DFT results

formula	case	theory	remark	log10 of the uptake rate on Mo(110) over that on SiO2 (250 °C)	log10 of the uptake rate on Mo(110) over that on SiO2 (400 °C)	log10 of the uptake rate on Mo(110) over that on SiO2 (550 °C)
bare Mo(110) as against amorphous SiO2 with 4.1 × 10¹⁴ OH/cm²	initial uptake of MoCl5 with no inhibitor, partial pressure of the precursor: 10 Pa	transition-state theory on optB88-vdW//r²SCAN+rVV10 (no better than guessing on published processes)	r2SCAN+rVV10 missed its lab check on sticking probabilities; first steps on ideal surfaces, not a film's selectivity; one patch of a glass that a learned potential made; the slab has a lower form; this approach missed its lab check on selectivity; uptake on Mo(110) may be too high; uptake on SiO2 may be too low	0.0	0.4	1.0